Simulation summary

r²SCAN+D3(BJ) run on SeTe (space group P2, monoclinic), Se_{Te} (q = 0) (next to 1 Se and 1 Te), 24-atom cell finished: mean outward NN displacement Δr around the defect = -0.075 Å, greatest distance moved by any host atom = 0.093 Å
DFT (PBE) run on NiCu2Zn (space group P4/mmm), neutral Zn-on-Ni antisite, 32-atom cell finished: mean outward NN displacement Δr around the defect = 0.031 Å, greatest distance moved by any host atom = 0.065 Å
r2SCAN meta-GGA run on Ti4NbN5 (space group C2/m), neutral Ti vacancy (site 1 of 2), 30-atom cell finished: mean outward NN displacement Δr around the defect = 0.074 Å, greatest distance moved by any host atom = 0.152 Å
r2SCAN meta-GGA run on C3HfTa2 (space group I4/mmm, tetragonal), Hf_{Ta} (q = 0), 30-atom cell finished: mean outward NN displacement Δr around the defect = 0.029 Å, greatest distance moved by any host atom = 0.035 Å
r2SCAN meta-GGA run on IrRe3 (space group I4/mmm, tetragonal), Ir_{Re} (q = 0) (site 1 of 2), 32-atom cell finished: mean outward NN displacement Δr around the defect = 0.005 Å, greatest distance moved by any host atom = 0.019 Å
DFT (PBEsol) run on NbO4V (space group I4_1md, tetragonal), Vac_{O} (q = 0) (next to 1 Nb and 2 V), 36-atom cell finished: mean outward NN displacement Δr around the defect = 0.369 Å, greatest distance moved by any host atom = 0.447 Å
DFT (PBEsol) run on As2GaIn (space group Pm, monoclinic), V_{Ga} (q = 0) (site 4 of 4), 32-atom cell finished: mean outward NN displacement Δr around the defect = -0.307 Å, greatest distance moved by any host atom = 0.538 Å
rev-vdW-DF2 run on 2H-MoTe2 (space group P63/mmc), neutral Mo vacancy, 24-atom cell finished: mean outward NN displacement Δr around the defect = -0.070 Å, greatest distance moved by any host atom = 0.083 Å
DFT-LDA run on Hf3Mg3Tl2 (space group Amm2, orthorhombic), V_{Tl} (q = 0) (site 1 of 2), 32-atom cell finished: mean outward NN displacement Δr around the defect = -0.032 Å, greatest distance moved by any host atom = 0.240 Å
DFT (PBEsol) run on AgInSTe (space group R3m, rhombohedral), Ag_{Te} (q = 0), 28-atom cell finished: mean outward NN displacement Δr around the defect = -0.086 Å, greatest distance moved by any host atom = 0.158 Å
r2SCAN meta-GGA run on MgO4Zn3 (space group Pmm2, orthorhombic), V_{Zn} (q = 0) (site 2 of 2), 32-atom cell finished: mean outward NN displacement Δr around the defect = 0.176 Å, greatest distance moved by any host atom = 0.185 Å
DFT (PBE) run on AsGa3Sb2 (space group P3m1, trigonal), V_{Sb} (q = 0) (site 1 of 2), 24-atom cell finished: mean outward NN displacement Δr around the defect = -0.181 Å, greatest distance moved by any host atom = 0.825 Å